- PtTe, sheet, two layers, parallel, Te over Pt: DFT (r2SCAN) work function Φ 4.77 eV
- ZrNBr, 2D slab, two layers, turned 180°, Br over N: PBE+D3(BJ) unit cell dimension a 3.626 Å, mean nearest-neighbor separation 2.386 Å, thickness between the outermost atoms 16.31 Å, centre-to-centre interlayer spacing 9.755 Å
- Cd2AsI, 2D slab: rSCAN (remark: doubtful) VBM depth below vacuum 4.42 eV
- TaNbN2 (Pmma): DFT-PBE E_form -1.11 eV per atom
- half-Heusler TiPtGe (F-43m): PET-OMAD-S+D3(BJ) (machine-learned potential) atomic volume 16.7 Å³/atom
- Pb2Mn3V3 (P-6m2): PET-OMat-S (machine-learned potential) bulk modulus 94 GPa
- VAlSe4 (P2/m): PBE+D3(BJ) mean density of states in a window of roughly ±0.4 eV centred on EF 0.500 states/eV per atom, spin polarization around the Fermi energy 28.15 %, maximum site-projected spin moment 0.496 Bohr magnetons
- PbCdCs2F6 (Fm-3m), 1 + 1 superlattice: PET-MAD-S 1.6 (machine-learned potential) bulk modulus 52 GPa